| Crystal | Symmetry | Case | Method | Remark | Result |
|---|---|---|---|---|---|
| Hf4Ti2SiGe3 | Amm2 | -2.4% uniaxial strain along [100] | MACE-MPA-0 (machine-learned potential) | - | strain energy per atom 4.490 meV atom⁻¹; σ (uniaxial, tension positive) -3.334 GPa |
| Na2InNiF8 | P2/m, No. 10 | - | DFT-LDA | - | maximum site-projected spin moment 0.771 μB |
| ordered HfZrMo0.75W0.25Ir | P-43m, No. 215 | ε_biax = +3% in the (001) plane, all other strains zero | AM05 | - | density of states within about 0.4 eV of the Fermi energy 0.903 states/eV per atom |
| Y3Ir2AgIn3 | P-62m, No. 189 | at p = 4 GPa | revTPSS | - | density of states within about 0.2 eV of the Fermi energy 0.611 states/eV per atom |
| TiNBr | R-3m, No. 166 | ε_biax = +1.5% in the (0001) plane, all other strains zero | TASK | doubtful: the differences between the cells may be largely numerical noise or rounding | electron effective mass 1.27 m0 |
| Kr | Fm-3m, No. 225 | - | TASK | doubtful | orientationally averaged effective hole mass (harmonic average) 3.488 m0 |
| BaSrMnZn2As2O2 | I4mm, No. 107 | - | MACE-MPA-0 (machine-learned potential) | - | lowest ω_opt(Γ) (< 0 if imaginary) 60.92 1/cm |
| AuInS2 | P42/m, No. 84 | - | HSE06 hybrid DFT | - | computed minimum direct energy gap 4.186 eV; orientationally averaged effective hole mass (harmonic average) 1.482 m0 |